hydrogenated amorphous silicon carbonitride (SiCN:H) with 39% H (modelled as Si36N22C28H54), reaction Si-H + H2 → Si-H + H2 of one molecule with one Si-H bond, at one 1.49 Å bond picked as typical, with the attacked Si bonded to 1 H, 1 N and 2 C, and the leaving H to 1 Si | rev-vdW-DF2 on r²SCAN+rVV10 geometries (remark: not checked against measurements; the glass is a bond-switching model) | E(pre-reaction complex) − E(empty glass) − E(free molecule): 0.04 eV
organosilicate glass (SiCOH) with two methyl groups to three Si (modelled as Si27C18O45H54), reaction Si-O + H2S → Si-SH + H-O of one molecule with one Si-O bond, at one 1.63 Å bond picked for a low transition state, with the attacked Si bonded to 4 O, and the leaving O to 2 Si at an angle of 126° to the bond | r²SCAN on r²SCAN+rVV10 geometries (remark: not checked against measurements; the glass is a bond-switching model) | E(pre-reaction complex) − E(empty glass) − E(free molecule): -0.08 eV